Computed values

Crystal & Symmetry & Case & Method & Remark & Defect formation enthalpy ΔHf [eV] \\
\hline
MoIn2SbO8 & Cmmm & neutral O vacancy (next to 2 In and 1 Sb), 24-atom cell, from the pure elements & optPBE-vdW & not the ground state; doubtful: it includes the strain energy of another functional's geometry & 3.02 \\
Y3ZrO & Pm-3m & neutral Zr vacancy, 40-atom cell, from the pure elements & SevenNet-0 (machine-learned potential) & - & -0.46 \\
Ni4AuGa3 & P4/mmm, No. 123 & neutral Au vacancy defect (Vac_{Au}), 32-atom cell, from the pure elements & DFT (LDA) & doubtful: it includes the strain energy of another functional's geometry & 1.71 \\
InGaAl2Sb4 & Amm2, No. 38 & neutral Ga-on-Al antisite defect (Ga_{Al}) (site 2 of 2), 32-atom cell, from the pure elements & hybrid DFT (HSE06) & doubtful: it includes the strain energy of another functional's geometry & 0.09 \\
Hf5C3Si2 & C2/m & neutral C vacancy (site 2 of 2), 30-atom cell, from the pure elements & DFT (r2SCAN) & - & 3.50 \\
ScInAl & P-6m2, No. 187 & neutral Al vacancy defect (Vac_{Al}), 36-atom cell, from the pure elements & TM & doubtful: it includes the strain energy of another functional's geometry & 0.69 \\
AcBr2I & Cmcm, No. 63 & neutral Br vacancy defect (Vac_{Br}), 24-atom cell, from the pure elements & HSE06+D3(BJ) & doubtful: it includes the strain energy of another functional's geometry & 4.41 \\
W2Mo2S5Te3 & P3m1, No. 156 & neutral S-on-Te antisite defect (S_{Te}) (site 2 of 3), 48-atom cell, from the pure elements & PET-OMat-S (machine-learned potential) & doubtful: it includes the strain energy of another functional's geometry & -1.34 \\
Ag3NbSe2Te2 & Cmm2 & neutral Nb interstitial, 32-atom cell, from the pure elements & r²SCAN+D3(BJ) & doubtful: it includes the strain energy of another functional's geometry & 1.11 \\
In2GaSe2S & P3m1, No. 156 & neutral In vacancy defect (Vac_{In}) (next to 1 Ga and 3 S), 36-atom cell, from the pure elements & HSE06+D3(BJ) & doubtful: it includes the strain energy of another functional's geometry & 3.98 \\
CoNi3Si8 & Fmmm, No. 69 & neutral Ni vacancy defect (Vac_{Ni}) (site 1 of 2), 24-atom cell, from the pure elements & DFT (LDA) & doubtful: it includes the strain energy of another functional's geometry & 2.83 \\
InGa4NAs4 & Cm, No. 8 & neutral Ga vacancy defect (Vac_{Ga}) (site 3 of 4), 30-atom cell, from the pure elements & AM05 & doubtful: it includes the strain energy of another functional's geometry & 3.08 \\